scalar-relativistic r2SCAN gives a single gas-phase pair of neutral Co and I atoms (lowest electronic state found, relative to the separated-atom limit) (remark: not checked against measurements) an interaction energy (0.3 Å apart) of 8836.4 eV, an interaction energy (0.35 Å apart) of 5956.2 eV, an interaction energy (0.4 Å apart) of 4173.1 eV, an interaction energy (0.45 Å apart) of 2987.9 eV, an interaction energy (0.5 Å apart) of 2132.5 eV and an interaction energy (0.6 Å apart) of 1143.4 eV.

scalar-relativistic CCSD(T) gives a single gas-phase pair of neutral Y and Lu atoms (lowest electronic state found, relative to the separated-atom limit) (remark: not checked against measurements) an interaction energy (0.4 Å apart) of 6418.5 eV, an interaction energy (0.45 Å apart) of 4525.7 eV, an interaction energy (0.6 Å apart) of 1680.6 eV, an interaction energy (0.7 Å apart) of 945.7 eV, an interaction energy (0.8 Å apart) of 565.9 eV and an interaction energy (0.9 Å apart) of 348.8 eV.

scalar-relativistic PBE0 predicts that a single gas-phase pair of neutral Ne and Co atoms (lowest electronic state found, relative to the separated-atom limit) (remark: not checked against measurements) has an interaction energy (1 Å apart) of 42.60 eV, an interaction energy (1.1 Å apart) of 26.30 eV, an interaction energy (1.2 Å apart) of 16.34 eV, an interaction energy (1.3 Å apart) of 10.13 eV, an interaction energy (1.4 Å apart) of 6.444 eV and an interaction energy (1.5 Å apart) of 4.236 eV.

scalar-relativistic LDA predicts that a single gas-phase pair of neutral F and Sb atoms (lowest electronic state found, relative to the separated-atom limit) (remark: not checked against measurements) has an interaction energy (0.5 Å apart) of 907.5 eV, an interaction energy (0.6 Å apart) of 507.9 eV, an interaction energy (0.7 Å apart) of 301.1 eV, an interaction energy (0.8 Å apart) of 187.7 eV, an interaction energy (0.9 Å apart) of 119.0 eV and an interaction energy (1 Å apart) of 71.65 eV.

scalar-relativistic CCSD(T) gives the isolated neutral Te–Te diatomic system (lowest electronic state found, relative to the separated-atom limit) (remark: not checked against measurements) an interaction energy (1.5 Å apart) of 42.21 eV, an interaction energy (1.6 Å apart) of 28.04 eV, an interaction energy (1.8 Å apart) of 10.97 eV, an interaction energy (2 Å apart) of 2.649 eV, an interaction energy (2.2 Å apart) of -1.101 eV and an interaction energy (2.4 Å apart) of -2.498 eV.

scalar-relativistic LDA predicts that a single gas-phase pair of neutral Be and Ca atoms (lowest electronic state found, relative to the separated-atom limit) (remark: not checked against measurements) has an interaction energy (0.3 Å apart) of 849.1 eV, an interaction energy (0.35 Å apart) of 589.7 eV, an interaction energy (0.4 Å apart) of 423.0 eV, an interaction energy (0.45 Å apart) of 313.8 eV, an interaction energy (0.5 Å apart) of 240.2 eV and an interaction energy (0.6 Å apart) of 151.3 eV.

scalar-relativistic MP2 predicts that an isolated pair of neutral H and Pb atoms (lowest electronic state found, relative to the separate atoms) (remark: not checked against measurements; lacks spin-orbit coupling, which matters here) has an interaction energy (1 Å apart) of 11.10 eV, an interaction energy (1.1 Å apart) of 6.116 eV, an interaction energy (1.2 Å apart) of 2.857 eV, an interaction energy (1.3 Å apart) of 0.737 eV, an interaction energy (1.4 Å apart) of -0.619 eV and an interaction energy (1.5 Å apart) of -1.459 eV.

scalar-relativistic PBE0 predicts that an isolated pair of neutral Mo and Pt atoms (lowest electronic state found, relative to the separate atoms) (remark: not checked against measurements) has an interaction energy (0.8 Å apart) of 681.6 eV, an interaction energy (0.9 Å apart) of 404.9 eV and an interaction energy (1 Å apart) of 244.1 eV.